{"formula": "LiNd4AuO8", "sg": "Cmmm, orthorhombic", "xc": "DFT (r2SCAN)", "electron mass parallel to the a-axis [m_0]": 0.87, "effective mass of electrons along the crystallographic c axis [m_0]": 0.87}